Computed values

ZrTiSi₂O₈ in P1 by r2SCAN0 -> calculated smallest direct gap 7.059 eV
SrAl₂HfO₆ in R32 by r2SCAN meta-GGA -> density 6.803 g/cm³, mean distance to the nearest neighbour 1.953 Å, lattice constant a 5.250 Å, lattice constant c 12.76 Å, mean distance from the Hf site to its 3 nearest neighbours 2.045 Å
InGa5As5Sb in P3m1, +1.2% biaxial strain in the (0001) plane by DFT-LDA -> calculated band gap 0.00 eV
CsRbPb₂Br₆ in P4/mmm by DFT (PBE) -> volume 43.1 Å³ per atom